clean W(110), triisobutylaluminium adsorbed on a full inhibitor layer of aniline (bound by aniline → C6H6N* + ½ H2; 2.7 per nm²), 1.48 nm² cell, gas at 10 Pa; transition-state theory on optB88-vdW//r²SCAN+rVV10 (remark: not checked against measurements; with estimated vibrations); log10 of the equilibrium fractional coverage of the molecular (non-dissociated) precursor state at 250 °C, ignoring its reactions -0.8
bare Ru(0001), tricarbonyl(trimethylenemethane)ruthenium adsorbed on a full inhibitor layer of FC6H4NH2 (bound by FC6H4NH2 → C6H5NF* + ½ H2; 2.5 per nm²), less one molecule per cell,, 1.57 nm² cell, gas at 10 Pa; transition-state theory on r²SCAN+rVV10 (remark: not checked against measurements; it binds more strongly between the inhibitors; with estimated vibrations); log10 of the equilibrium fractional coverage of the molecular (non-dissociated) precursor state at 250 °C, ignoring its reactions -8.4
bare TiN(100), dicobalt hexacarbonyl tert-butylacetylene adsorbed on a full inhibitor layer of aniline (bound by aniline → C6H6N* + ½ H2; 4.5 per nm²), less one molecule per cell,, 1.78 nm² cell, gas at 10 Pa; transition-state theory on optB88-vdW//r²SCAN+rVV10 (remark: not checked against measurements; with estimated vibrations); log10 of the equilibrium fractional coverage of the molecular (non-dissociated) precursor state at 250 °C, ignoring its reactions -5.5
amorphous HfO₂, 6.7 OH per nm², after the RuCp2 reaction O-H* + RuCp2 → O-Ru(C₅H₅)* + CpH, H2 adsorbed, 1.19 nm² cell, gas at 10 Pa; transition-state theory on r²SCAN+rVV10 (remark: not checked against measurements; one patch of a glass that a learned potential made; the reference surface relaxed to a lower form); log10 of the equilibrium fractional coverage of the molecular (non-dissociated) precursor state at 250 °C, ignoring its reactions -8.4
Si(100)-(2×1) surface with one NH₂ and one H per dimer and all NH₂ groups aligned on one side of the row, MoO2Cl2 adsorbed on a full inhibitor layer of butanethiol (bound by BuSH + NH2* → C4H9S* + NH3; 3.4 per nm²), 1.18 nm² cell, gas at 10 Pa; transition-state theory on r²SCAN+rVV10 (remark: not checked against measurements; with estimated vibrations); log10 of the equilibrium fractional coverage of the molecular (non-dissociated) precursor state at 400 °C, ignoring its reactions -10.3
a-SiO₂ with a surface OH coverage of 4.1 per nm², Mo(CO)6 adsorbed on a full inhibitor layer of octylphosphonic acid (bound by OctPO3H2 + OH* → PC8H18O3* + H2O; 4.1 per nm²), less one molecule per cell,, 1.45 nm² cell, gas at 10 Pa; transition-state theory on ωB97M-V//r²SCAN+rVV10 (remark: not checked against measurements; one patch of a glass that a learned potential made; the reference layer relaxed to a lower form; the slab has a lower form; with estimated vibrations); log10 of the equilibrium fractional coverage of the molecular (non-dissociated) precursor state at 250 °C, ignoring its reactions -8.2
clean Co(0001), HfCl4 adsorbed on a full inhibitor layer of butylphosphonic acid (bound by BuPO3H2 → PC4H10O3* + ½ H2; 5.4 per nm²), 1.47 nm² cell, gas at 10 Pa; transition-state theory on optB88-vdW//r²SCAN+rVV10 (remark: not checked against measurements; with estimated vibrations); log10 of the equilibrium fractional coverage of the molecular (non-dissociated) precursor state at 250 °C, ignoring its reactions -9.1
clean Cu(111), tricarbonyl(trimethylenemethane)ruthenium adsorbed on a full inhibitor layer of octylphosphonic acid (bound by OctPO3H2 → PC8H18O3* + ½ H2; 5.4 per nm²), less one molecule per cell,, 1.48 nm² cell, gas at 10 Pa; transition-state theory on r²SCAN+rVV10 (remark: not checked against measurements; the reference layer relaxed to a lower form; with estimated vibrations); log10 of the equilibrium fractional coverage of the molecular (non-dissociated) precursor state at 250 °C, ignoring its reactions -11.0
amorphous Si3N4 with 4.3 NH2 and 4.3 NH per nm², HfCl4 adsorbed on a full inhibitor layer of pinacolborane (bound by HBpin + H* → BC6H12O2* + H2; 1.7 per nm²), 1.16 nm² cell, gas at 10 Pa; transition-state theory on ωB97M-V//r²SCAN+rVV10 (remark: not checked against measurements; one patch of a glass that a learned potential made; the slab has a lower form; with estimated vibrations); log10 of the equilibrium fractional coverage of the molecular (non-dissociated) precursor state at 250 °C, ignoring its reactions 0.0
clean distorted cubic-phase TaN(100), pentakis(dimethylamido)tantalum adsorbed on a full inhibitor layer of bis(dimethylamino)dimethylsilane (bound by SiMe2(NMe2)2 → SiC4H12N* + C2H6N*; 1.3 per nm²), 1.54 nm² cell, gas at 10 Pa; transition-state theory on r²SCAN+rVV10 (remark: not checked against measurements; its electronic state is in doubt; the ideal slab's distortion is peculiar to this cell; with estimated vibrations); log10 of the equilibrium fractional coverage of the molecular (non-dissociated) precursor state at 250 °C, ignoring its reactions -8.1
amorphous WO3 with 4.1 OH per nm² (a model of tungsten's native oxide), carrying the product of O-H* + Ru(dmbd)(CO)3 → O-Ru(CO)3(dmbd·H)*, H2 adsorbed, 1.46 nm² cell, gas at 10 Pa; transition-state theory on rev-vdW-DF2//r²SCAN+rVV10 (remark: not checked against measurements; one patch of a glass that a learned potential made); log10 of the equilibrium fractional coverage of the molecular (non-dissociated) precursor state at 250 °C, ignoring its reactions -7.7
O-precovered Mo(110) (θ = 0.5 ML, threefold hollows, 2×1 structure), HfCl4 adsorbed on a full inhibitor layer of (dimethylamino)trimethylsilane (bound by SiMe3(NMe2) → SiC3H9* + C2H6N*; 1.1 per nm²), less one molecule per cell,, 1.82 nm² cell, gas at 10 Pa; transition-state theory on r²SCAN+rVV10 (remark: not checked against measurements; with estimated vibrations); log10 of the equilibrium fractional coverage of the molecular (non-dissociated) precursor state at 250 °C, ignoring its reactions 0.0